| Compound | Space group | Functional | Remark | Calculated energy gap [eV] |
|---|---|---|---|---|
| Li₂RhNpO₆ | P2₁/c, monoclinic | r²SCAN | - | 0.00 |
| ZrSnF₆ | Fm3̄m, cubic | HSE | - | 5.57 |
| Ba₃Fe₂ZrO₈ | P3̄m1, trigonal | r2SCAN+U | - | 3.05 |
| Cs₃Sr₂I₂Cl₅ | I4/mmm, tetragonal | HSE | - | 5.26 |
| RbPuI₄ | C2/m, monoclinic | HSE | - | 2.44 |
| NiPd₄ | I4/mmm, tetragonal | HSE | - | 0.00 |
| C₈H₈OS | P2₁/c, monoclinic | HSE | - | 2.76 |
| KTl₃(SeO₃)₂ | P3̄m1, trigonal | HSE | - | 4.26 |
| Sr2ZnBiN | P21/m | HSE | - | 0.73 |
| Ca2EuSbO6 | Pc | HSE | - | 3.15 |
| CeGdNi₂As₂ | P3̄m1, trigonal | HSE | - | 0.00 |
| YVIr₂Sb₂ | Pmn2₁, orthorhombic | HSE | - | 1.12 |
| Cu₃ScSe₃ | R3̄, rhombohedral | HSE | - | 1.68 |
| CrWF₆ | R3̄, rhombohedral | r2SCAN+U | - | 2.36 |
| Tl₂PtS₂ | Pbam, orthorhombic | HSE | - | 0.49 |
| Cs₆BrCl₅ | C2/m, monoclinic | r2SCAN+rVV10 | - | 5.18 |
| ZrS₂IBr | P1̄, triclinic | HSE | - | 2.18 |
| Ag₂GeBr₄ | Fdd2, orthorhombic | HSE | - | 2.96 |
| Ca₄ZnSn₂ | R3̄m, rhombohedral | HSE | - | 0.00 |
| YbZn₃O₄ | Cmmm, orthorhombic | HSE | - | 0.00 |
| MnW₃(PO₄)₆ | R3, rhombohedral | HSE | - | 1.24 |
| K2MgPu3O12 | P-1 | HSE | - | 2.51 |
| Fr2RbZrOF5 | I4mm | HSE | - | 5.97 |
| Ba4Tb2Cd3S10 | Cmc21 | HSE | 4f levels left out | 2.70 |
| Na6MnSe4 | P63mc | r2SCAN+rVV10 | - | 2.06 |
| C₆H₁₅F₄NS | P1̄, triclinic | HSE | - | 5.25 |
| Li₄Cu₃CrO₈ | R3̄m, rhombohedral | HSE | - | 1.62 |
| C₂₄H₁₆Cl₂Cu₂N₂O₂ | P1̄, triclinic | HSE | - | 1.97 |
| AgSnP14 | Pnma | HSE | - | 0.00 |
| Li₂GaAlS₄ | I4̄, tetragonal | HSE | - | 4.57 |
| Sr₃Ga₃N₅ | P1̄, triclinic | GW (G₀W₀@r2SCAN) | - | 2.76 |
| FeTaO₄ (iron(III) tantalate) | C2/m, monoclinic | HSE | - | 3.83 |